Computed values

* wurtzite aluminum nitride, Ni incorporated on the Al sublattice, charge 0, spin 3/2, about C3v symmetry, nucleus: N with 3 Al at 1.88 Å and 1 Ni at 1.95 Å, 1.95 Å from the atom with the most spin, mean of 4 alike: r2SCAN on HSE06 geometries quadrupole coupling eQVzz/h of ¹⁴N 1.28 MHz, net spin on the atom (in its Voronoi cell) 0.232 electrons